DFT results

We ran r2SCAN on Cu$_{2}$BeGeS$_{4}$ (space group I$\bar{4}$2m, no. 121) and found that its bulk modulus is 89 GPa. When ReRh2Pt2 (space group I4/mmm) is calculated with r2SCAN, the bulk modulus is 292 GPa.